Calculated properties

DFT-PBEsol gives WCoAl2 (space group No. 123) a ρ of 9.354 g/cm^3, a mean nearest-neighbour distance of 2.506 Å, a lattice parameter a of 2.739 Å, a c-axis lattice parameter of 7.024 Å and a mean distance d_avg of the 8 nearest atoms from the W site of 2.778 Å.